First-principles data

HSE03 predicts that Na2Mg2SbP (Cm) (remark: doubtful: it includes the strain energy of another functional's geometry) has an energy relative to the composition-weighted average of NaMgP and NaMgSb in their P63mc forms of 17.89 meV/atom.